First-principles data

crystal & case & functional & interatomic distance R(Ir-F) for the bond cleaved during the reaction [angstrom] & iridium-fluorine bond order from Mayer analysis for the bond that the reaction breaks & interatomic distance R(Al-H) for the bond cleaved during the reaction [angstrom] & aluminum-hydrogen bond order from Mayer analysis for the bond that the reaction breaks & Ir-H bond distance (bond that forms during the reaction) [angstrom] & Ir–H Mayer BO (bond made in the reaction) \\
\hline
gas-phase ligand-exchange intermediate (reactants IrHF5 + AlH3, products IrH2F4 + AlH2F) & S = 3/2, reacting bonds limited to Ir-F (old) and Al-F (new) & ωB97X-D3(BJ) & 2.20 & 0.18 & 5.32 & 0.00 & 3.85 & 0.00 \\